DFT results

* trimethylsilylated α-cristobalite SiO2(101) (2.4 OSiMe3/nm², 2.4 OH/nm²), F atom (in F2Si; bonded to Si; one of 2 alike) of reacted SiF2 (turned into CH3F2Si (with CH3 from the slab, on Si)), coverage 0.61 per nm²: r²SCAN+rVV10 (remark: one of several forms of this termination; other products may be lower) bond length d(F-Si) 1.60 Å, height h above the top non-H atom of the adsorbate-free slab 0.3 Å